amorphous SiO2 film surface with an areal OH density of 4.1/nm², reaction O-H* + Ru(cymene)(chd) → O-Ru(cymene)(chd·H)* (Ru(cymene)(chd) = (1,3-cyclohexadiene)(p-cymene)ruthenium) at a full inhibitor layer of bis(dimethylamino)dimethylsilane (bound by SiMe2(NMe2)2 + H* → SiC4H12N* + C2H7N; 2.1 per nm²), lateral cell area 1.45 nm², under 10 Pa of gas by transition-state theory on r²SCAN+rVV10 (remark: not checked against measurements; an unconfirmed saddle; one patch of a glass that a learned potential made; the product can fall back, so it assumes a further step that takes 1 s; the slab has a lower form; with estimated vibrations) → log10 of the net rate per site in s⁻¹, ignoring competing reactions (150 °C) -24.1, log10 of the net rate per site in s⁻¹, ignoring competing reactions (250 °C) -22.6, log10 of the net rate per site in s⁻¹, ignoring competing reactions (350 °C) -21.6